Calculated properties

According to TASK, oxygen vacancy near the a-SiO$_2$/a-InGaZnO$_4$ interface (model 2) (distance from interface 2 into the amorphous InGaZnO$_4$: 2.1 Å) (remark: one site in one model; one charge is only metastable; the glass itself may hold the carrier; a lower structure may be missing; the same calculation in HSE06 missed its lab check) has a transition level above valence band of amorphous InGaZnO4 (+2/0) of 2.71 eV.
According to HSE06, interstitial oxygen near the interface between amorphous Al$_2$O$_3$ and the underlying amorphous InGaZnO$_4$ (2.3 Å into the amorphous Al2O3 from interface 1, bonded to 1 Al + 1 In + 1 O at charge +1, bonded to 2 Al + 1 In at charge -2) (remark: one site in one model; includes a wider rearrangement of the stack; not converged with the cell's size; this method missed its lab check) has a transition level above valence band of amorphous InGaZnO4 (+1/0) of 1.05 eV, a transition level below conduction band of amorphous InGaZnO4 (+1/0) of 1.57 eV, a transition level above valence band of amorphous Al2O3 (+1/0) of 0.75 eV, a transition level below conduction band of amorphous Al2O3 (+1/0) of 4.69 eV, a transition level above valence band of amorphous InGaZnO4 (0/-2) of 1.58 eV and a transition level below conduction band of amorphous InGaZnO4 (0/-2) of 1.04 eV.